{"compound": "CoSi(BO3)2", "space_group": "R-3", "system": "double counting: following, kelvin: 600", "method": "PBEsol+DMFT at 600 K", "site-averaged persistent magnetic moment μ_Co in DMFT [μB]": 2.9}